Computed values

SOGGA gives Cd1 O8 Sn3 Zn1 (Cm, no. 8) (remark: doubtful) a mean electronic dielectric constant ε∞ of 4.369 and a n∞ (orientational average) of 2.090.